tetragonal Be3MgO4 in I-42m, #121, point defect Ga_Mg, site fraction 1/8; AM05; calculated widest gap near the Fermi level 4.716 eV; calculated gap between filled and empty levels 0.000 eV
tetragonal CoFe2Ni2 in I4mm, #107, (110) surface plane, slab thickness = 3.5 Å; DFT-PBEsol; net moment 1.8 μB/atom
rhombohedral ordered SnS1.25Se0.75 in R3m, #160, neutral point defect S_Sn (next to 3 S and 3 Se), 24-atom simulation cell, with respect to the elemental phases; PET-OMAD-S (machine-learned potential); defect formation energy 2.3 eV
antifluorite BBe2, point defect Si_Be, site fraction 1/32; DFT-PBEsol; density of states within about 0.4 eV of the Fermi level 0.252 states/eV per atom